Simulation summary

Task: estimate the HISS result for N_O accompanied by added H near the interface of an a-SiO₂ layer on a-InGaZnO₄ (model #2) (1.8 Å into the amorphous SiO2 from interface 1) (remark: one site in one model; a metastable level in HSE06; the passivant doesn't stay bonded at the defect; includes a wider rearrangement of the stack; an unsure charge correction; its depth differs with its charge; the same calculation in HSE06 missed its lab check).
Answer: transition level above valence band of amorphous InGaZnO4 (+4/+3) 1.49 eV

Task: estimate the HISS result for C_O-H complex near the a-HfO₂/a-InGaZnO₄ interface (1.0 Å into the amorphous InGaZnO4 from interface 2) (remark: one site in one model; one charge is only metastable; the glass itself may hold the carrier; includes a wider rearrangement of the stack; the same calculation in HSE06 missed its lab check).
Answer: transition level above valence band of amorphous InGaZnO4 (+3/+2) 4.32 eV

Task: estimate the r2SCAN result for substitutional N on an O site near the amorphous Al₂O₃/amorphous InGaZnO₄ interface (0.6 Å into the amorphous InGaZnO4 from interface 2, at a site bonded to 1 Al + 1 Ga + 1 In) (remark: one site in one model; a metastable level in HSE06; the glass itself may hold the carrier; includes a wider rearrangement of the stack; not converged with the cell's size; an unsure charge correction; its depth differs with its charge; the same calculation in HSE06 missed its lab check).
Answer: transition level above valence band of amorphous InGaZnO4 (+5/+4) 0.99 eV